{"compound": "tetragonal KCsS", "space_group": "P4_2/mmc", "method": "GGA-PBEsol", "volume [Å³ per atom]": 38}
{"compound": "rhombohedral Al2In3P2Sb3", "space_group": "R3m", "method": "GGA-PBEsol", "B0 [GPa]": 55}
{"compound": "BaLaTi2O6", "space_group": "P4/mmm", "method": "MACE-MPA-0 (machine-learned potential)", "B0 [GPa]": 177}
{"compound": "Cs2AgBiCl6 double perovskite", "space_group": "Fm-3m", "system": "-2.4% biaxial strain in the (001) plane, other dimensions held", "method": "rev-vdW-DF2", "energy relative to the unstrained structure [meV/atom]": 8.484, "⟨σ∥⟩ (tension positive) [GPa]": -1.936}
{"compound": "rhombohedral Zr4S7Te", "space_group": "R3m", "method": "BLYP", "volume [Å³ per atom]": 27}
{"compound": "cubic GaFe2Mn", "space_group": "Fm-3m", "method": "vdW-DF-cx", "remark": "not the ground state", "magnetic moment [Bohr magnetons per atom]": 0.5}
{"compound": "MgPd5", "space_group": "P-62m", "method": "r2SCAN+rVV10", "volume [Å³ per atom]": 15}
{"compound": "rhombohedral Al2GaLuSe6", "space_group": "R3m", "method": "r²SCAN", "direction-averaged hole mass mh (harmonic mean) [m_0]": 0.528}
{"compound": "monoclinic Cu2AgFrSe2", "space_group": "C2/m", "system": "+2% isotropic strain within the (010) plane", "method": "GGA-PBEsol", "remark": "without LO-TO splitting", "highest Γ-point phonon frequency [1/cm]": 332}
{"compound": "HgMg3S3Se", "space_group": "R3m", "method": "r²SCAN", "lowest optical phonon frequency at Γ (imaginary shown as negative) [1/cm]": 27.27, "direction-averaged optical dielectric constant": 4.843, "mean long-wavelength refractive index": 2.201}
{"compound": "tetragonal In2Ni", "space_group": "I4/mcm", "method": "r²SCAN", "remark": "doubtful", "DOS near EF (about ±0.2 eV) [states/eV per atom]": 0.415}
{"compound": "cubic AuIr2", "space_group": "Fd-3m", "system": "using the Ni2Au cell parameters", "method": "r2SCAN-L", "DOS near EF (about ±0.2 eV) [states/eV per atom]": 1.304}
{"compound": "rhombohedral B2PSb", "space_group": "R3m", "system": "under an applied pressure of 8 GPa", "method": "GGA-PBEsol", "remark": "without LO-TO splitting", "highest Γ-point phonon frequency [1/cm]": 818}
{"compound": "rhombohedral In4ZnP4Se", "space_group": "R3m", "method": "HSE", "volume [Å³ per atom]": 25}
{"compound": "orthorhombic RbAs", "space_group": "Cmcm", "system": "using the CsAs cell parameters", "method": "r²SCAN", "calculated VBM–CBM gap [eV]": 0.0}
{"compound": "trigonal GaLi2O2F", "space_group": "P-3m1", "method": "GGA-PBEsol", "formation energy from the elements [eV/atom]": -2.4}
{"compound": "orthorhombic W2NbSi6", "space_group": "C222", "method": "r²SCAN", "remark": "without LO-TO splitting", "highest Γ-point phonon frequency [1/cm]": 430}
{"compound": "monoclinic HgSn2Pb2S5", "space_group": "Cm", "method": "BEEF-vdW", "volume [Å³ per atom]": 27}
{"compound": "orthorhombic Sc2AsSe", "space_group": "Pmmn", "method": "DFT-LDA", "DOS near EF (about ±0.2 eV) [states/eV per atom]": 0.349}
{"compound": "InGaAl2O6", "space_group": "R-3", "system": "+0.5% uniaxial strain along [0001]", "method": "PET-OMAD-S (machine-learned potential)", "energy relative to the unstrained structure [meV/atom]": 0.210, "axial stress under uniaxial loading (tensile positive) [GPa]": 1.233}
{"compound": "HfFeIrTl", "space_group": "F-43m", "method": "r²SCAN", "lowest optical phonon frequency at Γ (imaginary shown as negative) [1/cm]": 140.2}
{"compound": "trigonal BiTa2K3O9", "space_group": "P-3m1", "system": "+2.25% isotropic strain within the (0001) plane", "method": "HSE", "lowest optical phonon frequency at Γ (imaginary shown as negative) [1/cm]": 96.86}
{"compound": "orthorhombic Ta2ZrC", "space_group": "Cmmm", "method": "PET-OMat-S (machine-learned potential)", "remark": "doubtful: the cell is unstable against strain in DFT", "Hill shear modulus [GPa]": 62.18, "VRH-averaged elastic modulus E [GPa]": 168.0, "Poisson's ratio from the Hill-averaged bulk and shear moduli": 0.351, "longitudinal wave velocity of the polycrystalline aggregate [km s⁻¹]": 4.803, "transverse wave speed cT in a polycrystalline solid [km s⁻¹]": 2.300, "Debye temperature (elastic) [K]": 302.9}
{"compound": "In4AlN2Sb3", "space_group": "R3m", "method": "HSE", "DOS near EF (about ±0.2 eV) [states/eV per atom]": 0.142}
{"compound": "CdIn2PbO6", "space_group": "R3", "method": "SevenNet-l3i5 (machine-learned potential)", "Hill shear modulus [GPa]": 44.85, "VRH-averaged elastic modulus E [GPa]": 120.6, "elastic tensor component C11 [GPa]": 215.7, "elastic tensor component C12 [GPa]": 120.8, "elastic tensor component C13 [GPa]": 87.40, "elastic tensor component C33 [GPa]": 161.2}
{"compound": "cubic Cu4AgNb", "space_group": "F-43m", "method": "GGA-PBEsol", "Poisson's ratio from the Hill-averaged bulk and shear moduli": 0.306, "longitudinal wave velocity of the polycrystalline aggregate [km s⁻¹]": 5.404, "transverse wave speed cT in a polycrystalline solid [km s⁻¹]": 2.858, "Debye temperature (elastic) [K]": 403.7}
{"compound": "trigonal RuZr2N3", "space_group": "P-3m1", "method": "rev-vdW-DF2", "remark": "doubtful: it includes the strain energy of another functional's geometry", "formation energy from the elements [eV/atom]": -1.2}
{"compound": "Ba2Sr4Ni2SO7", "space_group": "P-1", "method": "HSE", "largest atomic spin magnetic moment [μB]": 1.586, "BaSr2NiO4–BaSr2NiS4 mixing energy (C2/c endmembers as reference) [meV/atom]": 18.69}
{"compound": "rhombohedral Bi2Ag3K3", "space_group": "R-3m", "method": "GGA-PBEsol", "Hill shear modulus [GPa]": 10.64, "VRH-averaged elastic modulus E [GPa]": 27.20, "elastic tensor component C11 [GPa]": 37.23, "elastic tensor component C12 [GPa]": 12.94, "elastic tensor component C13 [GPa]": 11.62}
{"compound": "orthorhombic PNO2F6", "space_group": "Cmmm", "system": "under an applied pressure of 1 GPa", "method": "mBJ", "calculated direct gap Eg,dir [eV]": 4.364}
{"compound": "cubic MnIrZrMg", "space_group": "F-43m", "method": "HISS", "lowest optical phonon frequency at Γ (imaginary shown as negative) [1/cm]": 123.5}
{"compound": "B4P2AsSb", "space_group": "P-4m2", "system": "-3% uniaxial strain along [001]", "method": "GGA-PBEsol", "volume [Å³ per atom]": 13}